DFT results

Q: What does HSE06-D3//r²SCAN+rVV10 give for adsorbed SiH₃(NiPr₂) on β-Si₃N₄(0001) with surface densities of 6.0 nm⁻² NH₂ and 6.0 nm⁻² NH (associative (non-dissociative) adsorption at 0.67 nm⁻²) (remark: not checked against measurements)?
A: The adsorption energy E_ads (negative = exothermic) is -0.61 eV.

Task: estimate the r²SCAN+rVV10//rev-vdW-DF2 result for Zn(C₂H₅)₂ adsorbed on C₂H₅-precovered Mo(110) with 3.6 C₂H₅ per nm² (1.12 nm² surface supercell) (remark: the same calculation in rev-vdW-DF2 missed its lab check on clean surfaces; the layer rearranges into a higher form than its reference, and a lower one may exist; an adsorbed state may be short-lived).
Answer: E_ads (negative if bound) -1.56 eV

Q: What does RPA@PBEsol//r²SCAN+rVV10 give for HF(ads) on a-HfO₂, OH site density 6.7 /nm² (associative (non-dissociative) adsorption at 0.84 nm⁻²) (remark: not checked against measurements; partly dissociated, with a bond stretched by over 18%; one small patch, and a learned potential made the glass; at best metastable, as a reacted form is lower in r2SCAN+rVV10)?
A: The adsorption energy E_ads (negative = exothermic) is -0.72 eV.

Task: estimate the RPBE//rev-vdW-DF2 result for CH₃OH adsorbed on the Al-terminated RuAl(100) surface (remark: the same calculation in rev-vdW-DF2 missed its lab check).
Answer: E_ads (negative if bound) -0.30 eV and ΔE_form with CH₄, H₂O and H₂ gases as the energy reference 0.99 eV

Task: estimate the r²SCAN+rVV10 result for TaCl₅ bound to hydroxylated α-Al₂O₃(0001), areal density of bridging OH 15.3/nm² (associative (non-dissociative) adsorption at 0.73 nm⁻²) (remark: not checked against measurements; a bond of the surface opens).
Answer: adsorption energy E_ads (negative = exothermic) -1.41 eV

Q: What does rev-vdW-DF2 give for Al(dmap)Cl2 adsorbed on Al/Ni-terminated NiAl(110) (dmap: 1-dimethylamino-2-propoxide) (remark: this method missed its lab check; an adsorbate has partly split)?
A: The E_ads (negative if bound) is -1.74 eV and the formation energy (against Al(s), CH4(g), H2O(g), NH3(g), HCl(g) and H2(g)) is -1.25 eV.

Task: estimate the r²SCAN+rVV10 result for SiH2(NMe2)2 adsorbed on bare TiN(100) (associative (non-dissociative) adsorption at 0.86 nm⁻²) (remark: this method missed its lab check).
Answer: adsorption energy E_ads (negative = exothermic) -2.55 eV

Q: What does rev-vdW-DF2//r²SCAN+rVV10 give for acetylacetone (enol) adsorbed on α-cristobalite SiO2(101) with 4.9 Si-CH3 per nm² (associative (non-dissociative) adsorption at 0.61 nm⁻²) (remark: not checked against measurements; at best metastable, as a reacted form is lower in r2SCAN+rVV10)?
A: The adsorption energy E_ads (negative = exothermic) is -0.35 eV.

Q: What does rev-vdW-DF2 give for SiCl₄(ads) on Ru(0001) (remark: this method missed its lab check)?
A: The E_ads (negative if bound) is -0.60 eV and the ΔE_form with HCl, SiH₄ and H₂ gases as the energy reference is -3.76 eV.

Q: What does rev-vdW-DF2//r²SCAN+rVV10 give for pyridine adsorbed on Ge(100)-(2×1), with one Cl on each dimer atom (coverage 0.78 per nm², intact) (remark: not checked against measurements; a bond of the surface opens)?
A: The adsorption energy E_ads (negative = exothermic) is -0.53 eV.

Task: estimate the RPBE-D3//r²SCAN+rVV10 result for TiI4 adsorbed on Si(100)-(2×1), with one OH and one H on each dimer, and every OH on the same side of the row (coverage 0.85 per nm², intact) (remark: not checked against measurements).
Answer: adsorption energy E_ads (negative = exothermic) -0.66 eV

Q: What does optB88-vdW//rev-vdW-DF2 give for Cl atom adsorbed on Rh(111) at an I precoverage of 6.0 nm⁻² (1.01 nm² surface supercell) (remark: the same calculation in rev-vdW-DF2 missed its lab check on clean surfaces)?
A: The E_ads (negative if bound) is -3.00 eV and the E_ads − E_ads(clean surface), positive if weaker is 0.52 eV.

Task: estimate the r²SCAN+rVV10//rev-vdW-DF2 result for Al(C₂H₅)F₂ adsorbed on the Al-terminated Al₃Ti(110) surface (remark: the same calculation in rev-vdW-DF2 missed its lab check).
Answer: E_ads (negative if bound) -2.18 eV and reaction energy to form it from solid aluminum and gaseous CH₄, HF and H₂ -3.30 eV

Task: estimate the HSE06-D3//r²SCAN+rVV10 result for trisilylamine adsorbed on a free monolayer of h-BN (associative (non-dissociative) adsorption at 0.74 nm⁻²) (remark: not checked against measurements).
Answer: adsorption energy E_ads (negative = exothermic) -0.60 eV

Task: estimate the HSE06-D3//r²SCAN+rVV10 result for AcOH adsorbed on the bare GaN(10-10) surface (associative (non-dissociative) adsorption at 1.01 nm⁻²) (remark: not checked against measurements; at best metastable, as a reacted form is lower in r2SCAN+rVV10).
Answer: adsorption energy E_ads (negative = exothermic) -1.71 eV

Task: estimate the RPBE//rev-vdW-DF2 result for SiI₄ adsorbed on tetragonal MoSi₂(110) with mixed Mo/Si termination (remark: the same calculation in rev-vdW-DF2 missed its lab check).
Answer: E_ads (negative if bound) -1.49 eV and ΔE_form with HI, SiH₄ and H₂ gases as the energy reference -3.81 eV

Q: What does rev-vdW-DF2 give for SiCl₃OH adsorbate on the silicon-terminated (112) face of tetragonal-phase WSi₂ (remark: this method missed its lab check)?
A: The E_ads (negative if bound) is -0.54 eV and the formation energy referenced to gas-phase H₂O, SiH₄, HCl and H₂ is -3.82 eV.

Task: estimate the ωB97M-V//r²SCAN+rVV10 result for HCl/monolayer MoS₂, freestanding (associative (non-dissociative) adsorption at 0.72 nm⁻²) (remark: not checked against measurements).
Answer: adsorption energy E_ads (negative = exothermic) -0.16 eV

Q: What does ωB97M-V//r²SCAN+rVV10 give for Pt(MeCp)Me3 adsorbed on hydroxylated hexagonal La2O3(0001), with 10.0 OH per nm² (associative (non-dissociative) adsorption at 0.83 nm⁻²) (remark: not checked against measurements; one of several forms of this termination; the surface is metastable, as it has a lower form)?
A: The adsorption energy E_ads (negative = exothermic) is -0.87 eV.

Q: What does r²SCAN+rVV10 give for SiCl₄ on clean anatase TiO₂(101) (associative (non-dissociative) adsorption at 0.86 nm⁻²) (remark: not checked against measurements; at best metastable, as a reacted form is lower in r2SCAN+rVV10)?
A: The adsorption energy E_ads (negative = exothermic) is -0.66 eV.

Task: estimate the optB88-vdW//rev-vdW-DF2 result for O2 adsorbed on Ir(111) precovered with 5.8 O per nm² (1.03 nm² cell) (remark: the same calculation in rev-vdW-DF2 missed its lab check on clean surfaces).
Answer: E_ads (negative if bound) -1.35 eV and E_ads − E_ads(clean surface), positive if weaker 0.26 eV

Q: What does rev-vdW-DF2 give for CO on an otherwise clean Pt(111) surface (associative (non-dissociative) adsorption at 0.94 nm⁻²) (remark: the same calculation in r2SCAN+rVV10 missed its lab check)?
A: The adsorption energy E_ads (negative = exothermic) is -1.91 eV.

Task: estimate the r²SCAN+rVV10 result for InCl3 adsorbed on bare Cu(111) (coverage 1.14 per nm², intact) (remark: this method missed its lab check; counts from the monomer, though the vapour can be largely dimers; at best metastable, as a reacted form is lower in r2SCAN+rVV10).
Answer: adsorption energy E_ads (negative = exothermic) -2.32 eV

Q: What does rev-vdW-DF2//r²SCAN+rVV10 give for NH₂ on the bare (111) surface of bixbyite In₂O₃ (associative (non-dissociative) adsorption at 0.56 nm⁻²) (remark: not checked against measurements; a self-trapped state could be lower; the gap nearly closes, so it's sensitive to the cell and method; a bond of the surface opens)?
A: The adsorption energy E_ads (negative = exothermic) is -1.79 eV.